Simulation summary

the gas-phase ion-pair formation e⁻ + RhF5 → RhF4⁺ + F⁻ + e⁻ by ωB97M-V//ωB97X-D3(BJ) (remark: not checked against measurements; a ground state's spin is unsure) -> thermodynamic threshold (T = 0 K) 10.41 eV
gas-phase dissociative electron attachment e⁻ + SiMe2(nBu) → SiMe(nBu)⁻ + CH3 by CCSD(T)//ωB97X-D3(BJ) (remark: not checked against measurements) -> thermodynamic threshold (T = 0 K) 2.15 eV